DFT results

Crystal  Space group  System  Theory  Calculated band gap [eV]
Cs2TeO4  I4/mmm  on the lattice of Rb2TeO4  r2SCAN  1.91